Si₃H₈ adsorbed on Si-terminated NbSi₂(101̄2) precovered with 6.5 Br per nm², A = 1.53 nm²
functional: RPBE//rev-vdW-DF2
remark: a rough estimate, and no saddle
energy for the molecule to squeeze through the adlayer, with the gas-phase molecule as zero: 1.75 eV

Al(C2H5)3 adsorbed on Al/Ni-terminated NiAl(110) precovered with 2.4 acac per nm², 1.64 nm² cell, acac: acetylacetonate
functional: RPBE//rev-vdW-DF2
remark: a rough estimate, and no saddle; the path's top lies elsewhere
energy for the molecule to squeeze through the adlayer, with the gas-phase molecule as zero: 3.90 eV

SiH3CH3 adsorbed on Si-terminated TaSi2(10-12) precovered with 3.9 N(CH3)2 per nm², 1.53 nm² cell
functional: RPBE//rev-vdW-DF2
remark: a rough estimate, and no saddle
energy for the molecule to squeeze through the adlayer, with the gas-phase molecule as zero: 1.27 eV

TaCl₅ adsorbed on the Al-terminated (110) face of Al₃Ta after preadsorption of 7.2 CH₃ species per nm², A = 1.4 nm²
functional: rev-vdW-DF2
remark: the layer has a lower arrangement that the search missed; a rough estimate, and no saddle; the path's top lies elsewhere
energy for the molecule to squeeze through the adlayer, with the gas-phase molecule as zero: 1.58 eV